- a 6-atom Re cluster on bare wurtzite ZnO(10-10), lowest flat-lying form: r²SCAN+rVV10 minimum Re–Re distance within the cluster 2.23 Å, shortest interatomic distance to O in the surface 1.95 Å, sum of the Bader charges of the cluster atoms 1.34 e, μ_spin(cluster), Hirshfeld 1.4 μ_B, binding energy of the cluster to the surface, relative to the free cluster in the same frozen geometry (positive if bound) 10.26 eV
- Re4 cluster on Cu(100), lowest-energy flat-lying configuration: r²SCAN+rVV10 minimum Re–Re distance within the cluster 2.34 Å, shortest interatomic distance to Cu in the surface 2.59 Å, sum of the Bader charges of the cluster atoms 0.11 e, μ_spin(cluster), Hirshfeld 0.0 μ_B, binding energy of the cluster to the surface, relative to the free cluster in the same frozen geometry (positive if bound) 11.48 eV
- a 3-atom Re cluster on monolayer WS2, lowest flat-lying form: r²SCAN+rVV10 (remark: the program warned about an electronic state) minimum Re–Re distance within the cluster 2.29 Å, shortest interatomic distance to S in the surface 2.27 Å, sum of the Bader charges of the cluster atoms 0.77 e, μ_spin(cluster), Hirshfeld 3.1 μ_B, binding energy of the cluster to the surface, relative to the free cluster in the same frozen geometry (positive if bound) 3.06 eV
- a 4-atom Re cluster on Ir(111), lowest flat-lying form: r²SCAN+rVV10 minimum Re–Re distance within the cluster 2.36 Å, shortest interatomic distance to Ir in the surface 2.46 Å, sum of the Bader charges of the cluster atoms 1.22 e, μ_spin(cluster), Hirshfeld 0.0 μ_B, binding energy of the cluster to the surface, relative to the free cluster in the same frozen geometry (positive if bound) 14.62 eV